According to GGA-PBEsol, BaSrHfZrO6 in Cm has a formation energy of -3.46 eV/atom.
At the GGA-PBE level, YSc2InN4 in I-4m2 shows a bulk modulus B0 of 175 GPa.
According to HSEsol, La3YSc4O12 in Pm has a calculated band gap of 5.91 eV.
At the GGA-PBEsol level, MgScGe2 in Amm2 shows a lattice constant a of 3.746 Å, a b-axis lattice constant of 4.041 Å and a lattice parameter c of 9.974 Å.
According to GGA-PBE, InAl4 in I4/mmm has a lattice constant a of 2.968 Å, a lattice parameter c of 21.22 Å, a volumetric mass density of 3.957 g/cm³, a mean NN distance of 2.877 Å and a minimum distance between any two atoms of 2.854 Å.
According to GGA-PBE, the (11-20) surface of K2PtSi2 in P-3m1 (8.6 Å film) has an electron affinity of 3.54 eV.
According to GGA-PBE, a slab model of the (10-10) surface of aluminum nitride (around 14 angstroms thick, outermost aluminum swapped out for gallium) has an electron affinity of 3.43 eV.
At the r²SCAN level, a Pt_Ni center (next to 3 In and 6 Th) in ThNiIn in P-62m (16.7% Pt substitution) shows a lattice constant a of 7.394 Å, a lattice parameter c of 4.139 Å, an average of the 9 shortest interatomic distances from the doping site of 3.009 Å and a volume change per atom of 1.645 %.
At the DFT-LDA level, the half-Heusler LuPtBi (110) surface (6.9 Å slab) shows a calculated band gap of 0.00 eV.
At the GGA-PBEsol level, a two-dimensional crystal of VCrCl6 shows a net magnetic moment μ of 0.62 μB per atom.
According to GGA-PBE, the RhCo2 (10-10) surface in P-3m1 (9.0 Å slab) has a mean NN distance of 2.451 Å, a distance between the top and bottom atomic planes of the slab of 7.725 Å and a minimum distance between any two atoms of 2.362 Å.
At the PET-MAD-S 1.6 (machine-learned potential) level, a S_Mo^{0} center (site 1 of 2) in SnMoS2Se2 in P3m1 (pure-element reservoirs, 36-atom supercell) (remark: doubtful: it includes the strain energy of another functional's geometry) shows a formation energy E_f of 5.10 eV.
At the GGA-PBE level, an As_Ge center (next to 3 Hf and 1 Sn) in SnHfGe2 in R3m (25% As substitution) shows a density of states N(E) averaged over approximately EF ± 0.4 eV of 0.407 states/eV per atom.
According to DFT-LDA, the TiGa3 (111) surface in Pm-3m (11.4 Å slab) has a density of states N(E) averaged over approximately EF ± 0.2 eV of 0.334 states/eV per atom.
According to EAM (force field), the (010) surface of Ta2WMo2 in Fmmm (4.6 Å film) has a surface energy γ of 2.18 J/m^2.
According to GGA-PBE, a V_Fe^{0} center in barium monoferrite (BaFe2S4) (28-atom supercell) has a calculated HOMO-LUMO gap of 0.000 eV.
At the HSE06@PBE level, the InAlSb2 (11-20) surface in P3m1 (8.9 Å slab) shows a calculated lowest direct bandgap of 1.850 eV.
At the RPBE level, SnSiGe2O8 in P-1 shows an effective mass of electrons of 0.19 m_0.
According to DFT-LDA, HfTiN2 in P4/mmm has a density of states N(E) averaged over approximately EF ± 0.2 eV of 0.382 states/eV per atom and a mean Fermi speed of 7.778 10⁵ m/s.
According to GGA-PBEsol, a Mo_Re center in TiReSi in P31m (on 1 of 9 sublattice sites) has a density of states N(E) averaged over approximately EF ± 0.4 eV of 0.348 states/eV per atom.
According to GGA-PBE, a neutral C vacancy (site 3 of 5) in HfTa3WC5 in Cm (30-atom cell, from the pure elements) has a formation energy E_f of 0.40 eV.
According to GGA-PBEsol, a V_Si^{0} center in Ge3Si3N8 in R3 (pure-element reservoirs, 28-atom supercell) has a formation energy E_f of 10.27 eV.
According to GGA-PBEsol, SrHfRu2Si2 in P4mm has a density of states N(E) averaged over approximately EF ± 0.4 eV of 0.666 states/eV per atom.
At the GGA-PBE level, the scheelite-type lutetium orthovanadate (001) surface (5.5 Å slab) shows an ionisation energy of 7.38 eV.
According to GGA-PBE, the NbCr3C4 (100) surface in C2/m (4.8 Å slab) has a mean NN distance of 1.891 Å, a distance between the top and bottom atomic planes of the slab of 4.134 Å and a minimum distance between any two atoms of 1.770 Å.
According to vdW-DF2, the Ga2NP (11-20) surface in P3m1 (3.6 Å slab) has an ionisation energy of 5.53 eV.
According to GGA-PBEsol, a Fe_Mn center in cubic perovskite potassium manganese fluoride in Pm-3m (on 1 of 8 sublattice sites) has a M_tot per cell of 1 Bohr magnetons and a largest single-site spin moment (m_max) of 4.366 Bohr magnetons.
At the r²SCAN level, a V_Te^{0} center in copper ditelluride in Pa-3 (tellurium-rich, 24 atoms/cell) (remark: doubtful: it includes the strain energy of another functional's geometry) shows a formation energy E_f of 0.70 eV.
At the GGA-PBEsol level, Al5P2As3 in Imm2 shows a formation energy of -0.49 eV/atom.
At the GGA-PBEsol level, a Cu_Zn center in B2 YZn in Pm-3m (on 1 of 16 sublattice sites) shows a density of states N(E) averaged over approximately EF ± 0.4 eV of 0.909 states/eV per atom.
According to GGA-PBE, a Ti_Ga center in Sc2InGaN4 in I4/mmm (on 1 of 4 sublattice sites) has a lattice constant a of 4.556 Å, a lattice parameter c of 8.960 Å, an average of the 6 shortest interatomic distances from the doping site of 2.149 Å and a volume change per atom of 1.030 %.
According to DFT-LDA, a Cr_Ti^{0} center (site 1 of 2) in Ti4VCrC4 in C2/m (30-atom supercell) has a density of states N(E) averaged over approximately EF ± 0.4 eV of 0.567 states/eV per atom.